Computed values

Compound & Symmetry & Theory & Energy separation ΔE to the next valence band [eV] \\
\hline
NaGa(SeO4)2 & C2/m & r²SCAN & 0.27 \\